- MgZr2Pt4Zn [R-3m], R-3m order with 50% unlike pairs: HSEsol near-Fermi-level density of states (DOS, window half-width ≈ 0.4 eV) 0.378 states/eV per atom
- HfZrTiN3 [P21/m]: LAK near-Fermi-level density of states (DOS, window half-width ≈ 0.4 eV) 0.343 states/eV per atom
- Re1 S6 Se2 Ta3 [Imm2], +3% biaxial strain parallel to (010): optB88-vdW near-Fermi-level density of states (DOS, window half-width ≈ 0.4 eV) 0.413 states/eV per atom
- O7 Y5 [C2/m], +4.5% strain applied along the [010] axis: DFT-r2SCAN near-Fermi-level density of states (DOS, window half-width ≈ 0.4 eV) 0.168 states/eV per atom, energy relative to the unstrained structure 20.25 meV atom⁻¹, stress along the uniaxial loading direction (positive for tension) 10.33 GPa
- NbW2MoS8 [P3m1], -2.4% uniaxial strain along [1-100]: N12 near-Fermi-level density of states (DOS, window half-width ≈ 0.4 eV) 0.203 states/eV per atom
- Au8 Hf3 Ta1 [Immm]: DFT-HSE06 near-Fermi-level density of states (DOS, window half-width ≈ 0.4 eV) 0.302 states/eV per atom
- Sc4InY2Sb7 [R-3m], at 4.5 GPa: DFT-r2SCAN near-Fermi-level density of states (DOS, window half-width ≈ 0.4 eV) 0.263 states/eV per atom
- Au1 Mg3 Rh4 [P4/mmm]: DFT-r2SCAN near-Fermi-level density of states (DOS, window half-width ≈ 0.4 eV) 0.822 states/eV per atom
- V3RhGaTe8 [R3m]: DFT-PBEsol near-Fermi-level density of states (DOS, window half-width ≈ 0.4 eV) 0.569 states/eV per atom, near-E_F spin polarization -21.04 %, largest atomic spin magnetic moment 0.586 μ_B
- Al1 C1 Nb1 Ti1 [P6̄m2]: DFT-r2SCAN near-Fermi-level density of states (DOS, window half-width ≈ 0.4 eV) 0.345 states/eV per atom, relative energy vs. the P3̄m1 ordering with 0% heteroatomic pairs 3.031 meV atom⁻¹
- Ag1 Sb1 Te1 [Pnma]: LAK near-Fermi-level density of states (DOS, window half-width ≈ 0.4 eV) 0.114 states/eV per atom
- Co4 Hf8 Sb3 Sn1 [Cm]: DFT-PBEsol near-Fermi-level density of states (DOS, window half-width ≈ 0.4 eV) 0.728 states/eV per atom
- ordered Hf₀.₂₅Ti₀.₂₅Zr₀.₅Te₂ [C2]: r2SCAN+D3(BJ) near-Fermi-level density of states (DOS, window half-width ≈ 0.4 eV) 0.329 states/eV per atom
- Ag2 F8 In1 Ni1 [P2/m]: DFT (LDA) near-Fermi-level density of states (DOS, window half-width ≈ 0.4 eV) 0.548 states/eV per atom, near-E_F spin polarization -11.53 %, largest atomic spin magnetic moment 1.137 μ_B
- As3 B2 In1 [P6₃/m]: DFT-HSE06 near-Fermi-level density of states (DOS, window half-width ≈ 0.4 eV) 0.133 states/eV per atom
- Hf2Nb3MoN6 [Amm2]: DFT-PBEsol near-Fermi-level density of states (DOS, window half-width ≈ 0.4 eV) 0.356 states/eV per atom